Calculations on a (100) slab of Ag2Ca3 (P4/mbm) (12.0 Å thick layer) with vdW-DF-cx (remark: doubtful: it includes the strain energy of another functional's geometry) yield a surface energy of 0.78 J/m².
Calculations on Zn2BeSTe2 (P63mc) with SOGGA yield an energy of formation of -0.44 eV per atom.